Computed values

Within r2SCAN+rVV10//rev-vdW-DF2, the reaction Rh(acac)(cod)* + H* → Rh(cod)* + Hacac* on Rh(211) precovered with 11.2 H per nm² (1.78 nm² cell, Hacac: acetylacetone (enol), acac: acetylacetonate, cod: 1,5-cyclooctadiene) (remark: the same calculation in rev-vdW-DF2 missed its lab check on clean surfaces' barriers; the barrier may be too high, as the path starts above the reactants' lowest state; the barrier may be too low, as DFT didn't follow the whole path; DFT didn't follow the whole path; the slab's lower magnetic state isn't used) is found to have an activation barrier from the separately adsorbed reactants of 1.54 eV.
Within rev-vdW-DF2, the reaction Ru(PhEt)(chd)* + O* → Ru(chd)* + cyclo[C(CH2CH3)CH(O)CHCHCHCH]* on Ru(10-11) (PhEt: ethylbenzene, chd: 1,3-cyclohexadiene) (remark: this method missed its lab check; an adsorbed state has a lower form, perhaps behind a barrier; a lower path, on which other bonds change too, may exist; only an estimate, as no saddle converged) is found to have an activation barrier from the separately adsorbed reactants of 1.58 eV.